Computed values

The Si PKA in Si in No. 227 (PKA coordinated by 4 Si, 144-atom supercell, 0 K, recoil direction [0.69 1 -0.38], 54° from the direction to a bonded neighbor, impact parameter 1.2 Å with the Si atom 4.3 Å ahead, single trajectory, PKA energy 11.9 eV) was studied in PBEsol on r2SCAN geometries (remark: not checked against measurements), where its excess potential energy ΔE_pot over the pristine lattice at the trajectory's highest-energy snapshot equals 9.05 eV.
An O atom (bonded to 3 In and 1 Ga; 3.77 Å from the defect) at interstitial H (charge +1; as a hydroxyl; nearest metals Ga at 2.4 Å, Ga at 2.4 Å, In at 2.9 Å, In at 3.1 Å and Ga at 3.1 Å) in a-InGaZnO (In:Ga:Zn = 2:2:1) was studied in r2SCAN (remark: not checked against measurements; a learned potential made the glass; without the cell's charged background, about 0.2 eV higher per unit of positive charge; with the core hole its sign may differ), where its O 1s BE shift (initial state only) vs. mean O BE of the defect-free film equals 0.01 eV and its initial-state O 1s core-level binding energy shift relative to the same atom in the defect-free structure equals 0.10 eV.
Within harmonic transition-state theory on RPBE//rev-vdW-DF2, the surface reaction SiH3Cl_ads → SiH3_ads + Cl_ads on CoSi2(110), Co/Si termination (remark: it probably has a faster way to split; the reactant is unbound in this method, so this means little) is found to have a log10(k1/s⁻¹), forward step, T = 200 °C of 6.0, a log10(k1/s⁻¹), forward step, T = 300 °C of 7.2 and a log10(k1/s⁻¹), forward step, T = 400 °C of 8.0.
A Ga atom (bonded to 5 O; 2.70 Å from the defect) at interstitial H (charge +1; as a hydroxyl; nearest metals Zn at 2.6 Å, Ga at 2.7 Å, Zn at 2.8 Å, Zn at 2.8 Å and In at 2.9 Å) in a-InGaZnO (In:Ga:Zn = 5:1:6) was studied in LAK on r2SCAN geometries (remark: such values missed their lab check; a learned potential made the glass), where its C_Q (e²qQ/h) of ⁷¹Ga equals 27.6 MHz.
Within r2SCAN + T-matrix and Boltzmann transport, P on the Zn site in ZnO (direction-averaged, defect charge +3, carrier-phonon scattering not included) (remark: this method missed its lab check on dopants that give free carriers; the defect's scattering is probably a little low) is found to have a lattice heat conductivity for 1 × 10¹⁷ defects per cubic centimetre at 300 K of 48.0 W/mK, a lattice thermal conductivity at 300 K for a defect concentration of 1 × 10¹⁸ cm⁻³ of 47.0 W/mK, a κL at 300 K with 1 × 10¹⁹ defects/cm³ of 40.5 W/mK, a kph (300 K, defect conc. 1e20 cm⁻³) of 23.1 W/mK and a lattice thermal conductivity κL (300 K, 1e21 defects/cm³) of 8.83 W/mK.
Ga on the Sn site in rutile SnO2 (charge 0, spin 1/2, about C2v symmetry, nucleus: Sn with 6 O at 2.05 to 2.08 Å, 4.19 Å from the atom with the most spin, mean of 4 alike) was studied in HSE06 (remark: the isotropic part lacks core polarization), where its A(¹¹⁹Sn) principal value (smallest in magnitude) equals 7.70 MHz, its intermediate-magnitude principal value of the ¹¹⁹Sn hyperfine tensor equals 8.70 MHz and its largest-magnitude principal value of the ¹¹⁹Sn hyperfine tensor equals 9.06 MHz.
Within DD-PBE0, a substitutional nitrogen impurity (N_O) in low-density (5.24 g cm⁻³) amorphous InGaZnO4 (at an O position whose bonds measured 1.84 and 1.84 Å to Ga and 2.04 Å to Zn before the defect was introduced) (remark: a learned potential made the glass; not checked against measurements, and a related check on crystals missed; a single hole may be bound too weakly; one site in one model) is found to have an Ec − ε(0/+) of 1.72 eV, an Ec − ε(-/0) of 0.97 eV, an ε(0/+) − Ev of 2.02 eV and an ε(-/0) − Ev of 2.77 eV.
polar orthorhombic (Pca21) ZrO2 with Gd on 6.25% of the cation sites and compensating vacancies on 1.56% of the O sites (clamped to the polar phase's (111) plane at -2% biaxial strain, in its own lowest orientation, one quasi-random Zr30Gd2O63 cell) was studied in HSE06 on r2SCAN+rVV10 geometries (remark: not checked against measurements; the polar phase is strongly distorted; the best-oriented polar phase is strongly distorted; 4f levels left out), where its HOMO offset relative to the polar Pca2_1 film, with levels aligned at the anions equals 0.00 eV and its conduction-band-minimum shift from the polar Pca21 film's value, anion-aligned equals 0.00 eV.
Within PBEsol on HSE06 geometries, Zn on the In site in bixbyite In2O3 in No. 206 (charge +1, spin 1, on the In site with 6 O at a mean 2.19 Å, about C2 symmetry, nucleus: Zn with 4 O at 1.97 to 2.11 Å, part of the defect, 2.6 Å from the atom with the most spin) (remark: a lower, rearranged state exists; the isotropic part lacks core polarization) is found to have a ⁶⁷Zn isotropic hyperfine interaction A_iso of -14.3 MHz and a Zn-67 anisotropic HFCC A_dip (A∥ = A_iso + 2A_dip) of -1.50 MHz.
Within r2SCAN, polar orthorhombic (Pca21) HfO2 (+1% biaxially strained (011) film, homogeneous polarization reversal by polar/spacer layer interchange) (remark: the same calculation in r2SCAN+rVV10 missed its lab check; real films switch at far lower fields) is found to have an intrinsic switching field from the maximum slope of the energy path, forward of 17.4 MV/cm and an Ec (intrinsic, max. path slope, backward) of 17.3 MV/cm.
the gas-phase dissociation Hf(NMe2)(OH)⁺ → Hf(OH)⁺ + NMe2 was studied in ωB97M-V//ωB97X-D3(BJ) (remark: not checked against measurements; spin-contaminated), where its D(0 K) equals 4.10 eV.
Within ωB97M-V without VV10//ωB97X-D3(BJ), gaseous InMe3(NHMe2) (name: (dimethylamine)trimethylindium) is found to have a magnitude of the dipole moment of 4.04 D.
Within RPBE at r2SCAN's lattice, a C interstitial defect in beta-Si3N4 (defect charge 0, Cs point symmetry) is found to have a d(C–N) at the defect of 1.407 Å.
Within DD-r2SCAN, a substitutional Ag impurity in Ge (net spin moment: 0 μB for charge +1, 1 μB for charge 0) (remark: the spin is unsure; depends on the cell's size) is found to have an ε(0/+) − Ev of 0.08 eV and an Ec − ε(0/+) of 0.62 eV. Experiment gives Ge (Fd-3m) a defect level above the valence band of 0.035 eV (for Ag, donor, +/0, substitutional, DLTS).
gaseous SeBr3 (name: selenium tribromide) was studied in ωB97X-D3(BJ), where its zero-point energy EZP equals 0.062 eV.
the gas-phase reaction ZnEtCl → ZnEt + Cl was studied in PBE0-D3(BJ), where its reactant Zn-Cl distance to the leaving group equals 2.094 Å, its Σ(Wiberg-Mayer bond orders) to the leaving ligand equals 0.41, its relaxed bond force constant k_relaxed for the bond that dissociates equals 240 N/m, its Bader fragment charge of the leaving ligand before dissociation equals -0.61 e and its electronic dissociation energy to frozen fragments equals 459 kJ/mol.
Within r2SCAN, In on Ta's site in amorphous Ta50Si20N30 (mean over sites) (remark: not checked against measurements; a learned potential made the glass; some hops end in hardly any well; sites were chosen for an easy hop of the host's atom) is found to have a migration barrier into a neighboring Ta vacancy of 0.68 eV and an Ea(vacancy hop) − Ea(Ta self-hop), from barrier difference minus vacancy binding of -1.64 eV.
Within r2SCAN+rVV10//rev-vdW-DF2, CO-precovered Rh(111) (7.9 CO per nm²) with adsorbed C6H6 (cell cross-section 1.01 nm^2) (remark: the same calculation in rev-vdW-DF2 missed its lab check on clean surfaces; an adsorbed state may be short-lived; the slab's lower magnetic state isn't used) is found to have an adsorption energy relative to that on the clean surface (positive = destabilized) of 0.42 eV.
a pair of neutral Si and Ni atoms in vacuum (lowest-energy electronic solution found, head-on encounter, energy as ECM) was studied in scalar-relativistic ωB97M-V (remark: not checked against measurements), where its distance of closest approach at 1 eV equals 1.553 Å, its distance of closest approach at 3 eV equals 1.474 Å, its distance of closest approach at 10 eV equals 1.314 Å, its distance of closest approach at 30 eV equals 1.108 Å, its distance of closest approach at 100 eV equals 0.875 Å and its distance of closest approach at 300 eV equals 0.675 Å.
Within HSE06 + Boltzmann transport with a constant mean free path, Al9Ni2Ba in No. 191 (r2SCAN-optimized geometry) (remark: the same calculation in r2SCAN missed its lab check; a component's sign depends on the scattering that is assumed) is found to have an ordinary Hall coefficient R0 at 295 K in a weak field parallel to a (negative for electron-like carriers) of -1.15 ×10⁻¹⁰ m³/C, a weak-field ordinary Hall constant at 295 K for a c-axis field (positive if hole-like) of 2.58 ×10⁻¹⁰ m³/C and a direction-averaged ordinary low-field Hall coefficient RH at 295 K (negative for electrons) of 0.092 ×10⁻¹⁰ m³/C.
Within scalar-relativistic r2SCAN, a pair of neutral Ne and Mn atoms in vacuum (pair energy minus the sum of the isolated-atom energies, lowest state found) (remark: not checked against measurements) is found to have a potential energy of interaction with the atoms 1.5 Å apart of 5.060 eV, a potential energy of interaction with the atoms 1.6 Å apart of 3.317 eV, a potential energy of interaction with the atoms 1.8 Å apart of 1.557 eV, a potential energy of interaction with the atoms 2 Å apart of 0.834 eV, a potential energy of interaction with the atoms 2.2 Å apart of 0.495 eV and a potential energy of interaction with the atoms 2.4 Å apart of 0.309 eV.
Within PBE0-D3(BJ)//ωB97X-D3(BJ), an intermediate in the gas-phase formation of TiHBr3 and Al(CH3)2Br from TiBr4 and AlH(CH3)2 via ligand exchange (2S+1 = 1, both reactant-side and product-side bonds present) (remark: not checked against measurements) is found to have an enthalpy minus the summed enthalpies of the isolated reactants, all at 298 K of -91.5 kJ/mol.
CaSi in No. 63 (exactly stoichiometric) was studied in PBEsol + transition-state theory with r2SCAN vibrations (remark: the same calculation in r2SCAN missed its lab check on diffusion in compounds; a lower path may exist), where its Arrhenius activation energy of the b-axis net-transport diffusion coefficient (not the tracer one) of Si at 300 °C equals 2.76 eV, its base-10 logarithm of the net-transport diffusion coefficient of silicon along [010], as distinct from its tracer value, in cm²/s at 100 °C equals -36.9, its base-10 logarithm of the net-transport diffusion coefficient of silicon along [010], as distinct from its tracer value, in cm²/s at 300 °C equals -23.9 and its base-10 logarithm of the net-transport diffusion coefficient of silicon along [010], as distinct from its tracer value, in cm²/s at 400 °C equals -20.3.
Within B2GP-PLYP-D3(BJ)//ωB97X-D3(BJ), the electron-induced dipolar dissociation of gaseous PbOCl into Cl⁻ and PbO⁺ (remark: not checked against measurements) is found to have a 0 K thermochemical threshold energy of 7.49 eV.